First-principles data

When the (010) surface of Pd$_{4}$Ni$_{2}$Ge$_{2}$Si in Amm2, No. 38 (21.7 Å film) is calculated with DFT (LDA) (remark: doubtful: it includes the strain energy of another functional's geometry), the surface energy σ is 1.93 J/m2.

We ran PET-MAD-S 1.6 (machine-learned potential) on LiGe2As3 in Imm2 and found that its volume per atom is 23.1 Å³ per atom.

We ran DFT (r2SCAN) on Rh$_{4}$Cu$_{2}$Ag$_{3}$ in Immm, No. 71 and found that its electronic DOS in a window of about ±0.4 eV centered on the Fermi energy is 1.143 states/eV per atom and its alloy formation enthalpy from the I4/mmm parent compounds Rh$_{4}$Cu$_{5}$ and Rh$_{4}$Ag$_{5}$ is 40.22 meV atom⁻¹.

When a neutral Cr-on-Cu antisite in Cu2CrSe4 in I-42m (35-atom cell) is calculated with mBEEF, the cell spin magnetic moment is 5 μB and the largest local magnetic moment (spin contribution) is 3.274 μB.

When Mn$_\text{Cu}$ in CuAl$_{5}$ in P$\bar{3}$m1, No. 164 (1 in 4) is calculated with DFT (r2SCAN), the ΔE$_{sub}$ is -0.18 eV.

We ran DFT (r2SCAN) on the (110) surface of Co$_{2}$Pt$_{2}$NiAl in P4mm, No. 99 (3.8 Å film) (remark: doubtful) and found that its electronic DOS in a window of about ±0.2 eV centered on the Fermi energy is 0.704 states/eV per atom and its electron spin polarization in an energy window around E$_{F}$ is -40.72 %.

When the (100) surface of YBO$_{2}$Se in Cmc2$_{1}$, No. 36 (5.6 Å film) is calculated with TASK, the electron affinity χ is 0.95 eV.

We ran DFT (PBEsol) on ZrNiBi in F$\bar{4}$3m, No. 216 and found that its electronic DOS in a window of about ±0.4 eV centered on the Fermi energy is 0.732 states/eV per atom, its Voigt–Reuss–Hill shear modulus is 45.02 GPa, its Hill-averaged Young's modulus is 119.6 GPa, its C11 is 204.5 GPa, its C12 is 71.75 GPa and its C44 is 34.56 GPa.

We ran hybrid DFT (HSE06) on Ga$_{8}$Sn in I4/mmm, No. 139 and found that its theoretical band gap is 0.00 eV.

We ran LAK on neutral Rh$_\text{i}$ in Sc$_{2}$Rh$_{5}$P$_{2}$ in P4/mmm, No. 123 (36-atom cell, from the pure elements) (remark: doubtful: it includes the strain energy of another functional's geometry) and found that its formation enthalpy is 2.96 eV.

When B substituting for Zn (site 2 of 6) in CdZn6S7 in R3m (1 in 18) is calculated with DFT (PBEsol), the theoretical widest gap in the density of states around E$_{F}$ is 1.216 eV and the theoretical energy separation between the highest filled and lowest empty states is 0.000 eV.

We ran DFT (LDA) on neutral V$_\text{Ta}$ in Ta$_{2}$NbMoCo$_{12}$ in C2, No. 5 (32-atom cell) and found that its electronic DOS in a window of about ±0.4 eV centered on the Fermi energy is 1.314 states/eV per atom, its electron spin polarization in an energy window around E$_{F}$ is -9.59 %, its cell spin magnetic moment is 6.685 μB and its largest local magnetic moment (spin contribution) is 0.763 μB.

We ran PET-OMat-S (machine-learned potential) on Sr substituting for K in CsK2ScP2O8 in P-3m1 (1 in 4) and found that its ΔE$_{sub}$ is -0.17 eV.

We ran hybrid DFT (HSE06) on Sb$_\text{Te}$ in MnTe (manganese telluride) in I$\bar{4}$m2, No. 119 (1 in 16) (remark: doubtful) and found that its cell spin magnetic moment is 1 μB.

We ran rev-vdW-DF2 on the (100) surface of SrMgGaGe$_{2}$ in I$\bar{4}$m2, No. 119 (6.5 Å film) and found that its electronic DOS in a window of about ±0.2 eV centered on the Fermi energy is 0.424 states/eV per atom.

When the (010) surface of LaPTe in Pnma, No. 62 (8.0 Å film) is calculated with DFT (r2SCAN), the mean nearest-neighbour (NN) spacing is 2.727 Å, the slab thickness between the outermost nuclei is 6.983 Å and the separation of the closest pair of atoms is 2.120 Å.

When the (100) surface of ordered In$_{0.8}$Ga$_{0.2}$As in I$\bar{4}$, No. 82 (4.7 Å film) is calculated with DFT (LDA) (remark: doubtful: it includes the strain energy of another functional's geometry), the surface energy σ is 0.95 J/m2.

We ran rev-vdW-DF2 on the (100) surface of Pb$_{4}$SnSSe$_{4}$ in C2/m, No. 12 (12.3 Å film) and found that its electron affinity χ is 4.09 eV.

When Sb$_\text{Rh}$ in Ca$_{3}$CoRhO$_{6}$ in R$\bar{3}$c, No. 167 (1 in 4) is calculated with DFT (r2SCAN), the cell spin magnetic moment is 14 μB and the largest local magnetic moment (spin contribution) is 2.807 μB.

When the (001) surface of Ti2Ge in I4/mmm (14.3 Å film) is calculated with LDA (VWN), the electronic DOS in a window of about ±0.2 eV centered on the Fermi energy is 1.203 states/eV per atom.

We ran mBJ on Re$_\text{Si}$ in cubic barium disilicide (1 in 16) (remark: doubtful: the moment doesn't fit the electron count, so bands are partly filled on this k-mesh) and found that its cell spin magnetic moment is 0.711 μB and its largest local magnetic moment (spin contribution) is 0.283 μB.

When neutral V$_\text{Zn}$ (site 3 of 3) in La$_{2}$Zn$_{4}$SnGe$_{3}$ in P$\bar{4}$m2, No. 115 (30-atom cell) is calculated with optPBE-vdW, the electronic DOS in a window of about ±0.4 eV centered on the Fermi energy is 0.326 states/eV per atom.

When Ta$_\text{Sc}$ in ScRuGa$_{5}$ in P4/mmm, No. 123 (1 in 4) is calculated with r2SCAN+SOC, the electronic DOS in a window of about ±0.4 eV centered on the Fermi energy is 0.347 states/eV per atom.

We ran N12 on neutral V$_\text{N}$ in AlB$_{3}$N$_{4}$ in P$\bar{4}$3m, No. 215 (64-atom cell) and found that its theoretical widest gap in the density of states around E$_{F}$ is 2.450 eV and its theoretical energy separation between the highest filled and lowest empty states is 0.000 eV.